PBEsol gives Au substituting for Cd (site 2 of 2) in Cd5HgSe6 [P31m] (1 in 15) a substitution energy E_sub of 2.0 eV.
In experiments on undoped Cu2HgGeS4 (high-temperature orthorhombic, Pmn21), the band gap is 1.6 eV. SCAN0 gives Se substituting for Ge in stannite Cu2HgGeS4 (1 of 5 replaced) a theoretical largest energy gap near the Fermi level of 1.985 eV and a theoretical energy of the lowest unoccupied state relative to the highest occupied state of 1.985 eV.
TM predicts that A15 V3Ge [Pm-3n] has a density of states within about 0.4 eV of the Fermi energy of 1.252 states/eV per atom.
PBEsol predicts that neutral antisite Ca on the Y sublattice in Ca3YPt4 [I4/mmm] (32-atom supercell, referenced to the pure elements) (remark: doubtful) has a formation enthalpy of 0.9 eV.